Calculated properties

According to DD-RSH-CAM, a Nb substitutional in diamond cubic Si has a nearest-neighbour Nb–Si distance, charge state +1 of 2.45 angstrom, a Nb dopant offset from the lattice site at q = +1 of 0.88 angstrom, a nearest-neighbour Nb–Si distance, charge state 0 of 2.44 angstrom, a Nb dopant offset from the lattice site at q = 0 of 0.69 angstrom, a nearest-neighbour Nb–Si distance, charge state -1 of 2.45 angstrom and a Nb dopant offset from the lattice site at q = -1 of 0.14 angstrom.